DFT results

Crystal	Case	Method	Remark	Result
amorphous 2:3:1 indium-gallium-zinc oxide	O atom (bonded to 2 In and 1 Ga at 1.81 to 2.12 Å), defect-free, melt-quenched sample 4	DFT-r2SCAN	such values missed their lab check; a learned potential made the glass	¹⁷O quadrupolar coupling constant C_Q 4.51 MHz; η (EFG) 0.36
MgO (magnesia)	substitutional Ti impurity at the Mg site, q = +2	r2SCAN + T-matrix	not checked against measurements; the defect's scattering is probably a little low; a charged defect's resonance can depend on the cell's size	lowest-lying phonon scattering resonance frequency, phase-shift derived, sharp or broad 11 THz